{"compound": "Hg3Sb4Te4F28", "space_group": "P-1", "method": "hybrid DFT (HSE06)", "theoretical minimum direct band gap [eV]": 1.91, "theoretical band gap including spin-orbit coupling [eV]": 0.45}